{"formula": "a-HfO2 with an OH site density of 6.7 sites/nm²", "case": "reaction [C6H5N]H* + LaCp3 → [C6H5N]La(C5H5)2* + CpH (LaCp3 = tris(cyclopentadienyl)lanthanum) at a full inhibitor layer of aniline (bound by aniline + OH* → C6H6N* + H2O; 4.2 per nm²), less one molecule per cell,, 1.19 nm² cell, gas at 10 Pa", "xc": "transition-state theory on ωB97M-V//r2SCAN+rVV10", "remark": "not checked against measurements; one patch of a glass that a learned potential made; with estimated vibrations", "log10 of net reaction events per site per second at 150 °C, disregarding competing reactions": -12.0, "log10 of net reaction events per site per second at 250 °C, disregarding competing reactions": -9.9, "log10 of net reaction events per site per second at 350 °C, disregarding competing reactions": -8.7}
{"formula": "a-SiO2 with an OH site density of 4.1 sites/nm²", "case": "reaction [C4H10O2Si]H* + Ru(EtCp)2 → [C4H10O2Si]Ru(EtCp)* + EtCpH (Ru(EtCp)2 = bis(ethylcyclopentadienyl)ruthenium) at a full inhibitor layer of butyltrihydroxysilane (bound by Si(nBu)(OH)3 + H* → SiC4H11O2* + H2O; 2.8 per nm²), less one molecule per cell,, 1.45 nm² cell, gas at 10 Pa", "xc": "transition-state theory on rev-vdW-DF2//r2SCAN+rVV10", "remark": "not checked against measurements; an unconfirmed saddle; one patch of a glass that a learned potential made; the separated products may be too high; the slab has a lower form; with estimated vibrations", "log10 of net reaction events per site per second at 150 °C, disregarding competing reactions": -17.8, "log10 of net reaction events per site per second at 250 °C, disregarding competing reactions": -14.8, "log10 of net reaction events per site per second at 350 °C, disregarding competing reactions": -12.9}
{"formula": "TiN (100), bare", "case": "reaction [C5H8N]* + Ru(tmm)(CO)3 → [C5H8N]Ru(tmm)(CO)2* + CO (Ru(tmm)(CO)3 = tricarbonyl(trimethylenemethane)ruthenium) at a full inhibitor layer of pentanenitrile (bound by BuCN → C5H8N* + ½ H2; 2.8 per nm²), 1.78 nm² cell, gas at 10 Pa", "xc": "transition-state theory on r2SCAN+rVV10", "remark": "not checked against measurements; its electronic state is in doubt; with estimated vibrations", "log10 of net reaction events per site per second at 150 °C, disregarding competing reactions": -14.4, "log10 of net reaction events per site per second at 250 °C, disregarding competing reactions": -12.1, "log10 of net reaction events per site per second at 350 °C, disregarding competing reactions": -10.5}
{"formula": "bare copper(111)", "case": "reaction [C2H3O2]* + HfI4 → I* + [C2H3O2]HfI3* at a full inhibitor layer of acetic acid (bound by AcOH → C2H3O2* + ½ H2; 6.7 per nm²), less one molecule per cell,, 1.48 nm² cell, gas at 10 Pa", "xc": "transition-state theory on optB88-vdW//r2SCAN+rVV10", "remark": "not checked against measurements; from a constrained structure, not a true saddle; the top may be a constrained point on the way into the layer; with estimated vibrations", "log10 of net reaction events per site per second at 150 °C, disregarding competing reactions": -2.2, "log10 of net reaction events per site per second at 250 °C, disregarding competing reactions": -2.0, "log10 of net reaction events per site per second at 350 °C, disregarding competing reactions": -1.8}
{"formula": "bare W(110)", "case": "reaction [C4H9S]* + SiH(NMe2)3 → NMe2* + [C4H9S]SiH(NMe2)2 (SiH(NMe2)3 = tris(dimethylamino)silane) at a full inhibitor layer of butanethiol (bound by BuSH → C4H9S* + ½ H2; 6.1 per nm²), 1.48 nm² cell, gas at 10 Pa", "xc": "transition-state theory on r2SCAN+rVV10", "remark": "not checked against measurements; from a constrained structure, not a true saddle; the final products' energy is unknown; with estimated vibrations", "log10 of net reaction events per site per second at 150 °C, disregarding competing reactions": -116.6, "log10 of net reaction events per site per second at 250 °C, disregarding competing reactions": -95.1, "log10 of net reaction events per site per second at 350 °C, disregarding competing reactions": -80.5}
{"formula": "bare ruthenium(0001)", "case": "reaction [C8H18O3P]H* + HfCp(NMe2)3 → [C8H18O3P]Hf(C5H5)(NMe2)2* + HNMe2 (HfCp(NMe2)3 = (cyclopentadienyl)tris(dimethylamido)hafnium) at a full inhibitor layer of octylphosphonic acid (bound by OctPO3H2 → PC8H18O3* + ½ H2; 5.7 per nm²), 1.57 nm² cell, gas at 10 Pa", "xc": "transition-state theory on rev-vdW-DF2//r2SCAN+rVV10", "remark": "not checked against measurements; a lower path may exist; a structure isn't fully relaxed; an inhibitor lifts off the surface, over an unknown barrier; from a constrained structure, not a true saddle; the final products' energy is unknown; with estimated vibrations", "log10 of net reaction events per site per second at 150 °C, disregarding competing reactions": -139.5, "log10 of net reaction events per site per second at 250 °C, disregarding competing reactions": -114.2, "log10 of net reaction events per site per second at 350 °C, disregarding competing reactions": -96.9}
{"formula": "bare molybdenum(110)", "case": "reaction MoF6 → MoF4* + F* + F* at a full inhibitor layer of trimethoxy(propyl)silane (bound by Si(nPr)(OMe)3 → SiC5H13O2* + CH2O* + ½ H2; 2.0 per nm²), less one molecule per cell,, 1.54 nm² cell, gas at 10 Pa", "xc": "transition-state theory on r2SCAN+rVV10", "remark": "not checked against measurements; an upper limit; with estimated vibrations", "log10 of net reaction events per site per second at 250 °C, disregarding competing reactions": 4.2, "log10 of net reaction events per site per second at 400 °C, disregarding competing reactions": 4.1, "log10 of net reaction events per site per second at 550 °C, disregarding competing reactions": 4.1}
{"formula": "native oxide of molybdenum, modeled as amorphous MoO3 with 4.1 OH per nm²", "case": "reaction O-H* + MoCl5 → O-MoCl4* + HCl at a full inhibitor layer of (dimethylamino)trimethylsilane (bound by SiMe3(NMe2) + H* → SiC3H9* + C2H7N; 2.7 per nm²), 1.46 nm² cell, gas at 10 Pa", "xc": "transition-state theory on HSE06-D3(BJ)//r2SCAN+rVV10", "remark": "not checked against measurements; a product has no bond to the surface, and might desorb; a surface atom is drawn up, over an unknown barrier; an electron may have moved between the precursor and the surface; from a constrained structure, not a true saddle; its electronic state is in doubt; may be too low, as electrons probably enter the slab's coarsely sampled conduction band; one patch of a glass that a learned potential made; the true top may be higher; with estimated vibrations", "log10 of net reaction events per site per second at 250 °C, disregarding competing reactions": 2.7, "log10 of net reaction events per site per second at 400 °C, disregarding competing reactions": 2.0, "log10 of net reaction events per site per second at 550 °C, disregarding competing reactions": 1.6}